Simulation summary

Formula & Symmetry & System & Method & Remark & Result \\
\hline
trigonal BaPbWO$_{6}$ & P312 & - & MS1 & doubtful & directional harmonic mean hole mass ⟨1/m$_{h}$*⟩⁻¹ 5.195 mₑ \\
wurtzite MgTe & - & -1.5% equibiaxial strain in (0001) & WC & - & frequency of the lowest Γ-point optical mode (negative values denote imaginary frequencies) 33.79 cm⁻¹ \\
orthorhombic ordered In$_{0.25}$Al$_{0.75}$P$_{0.75}$Sb$_{0.25}$ & Pmm2 & - & HSE06 & - & calculated E$_{g}$^dir 1.577 eV \\
Lu2TeS & R3m & - & PBEsol & - & bulk modulus K 90 GPa \\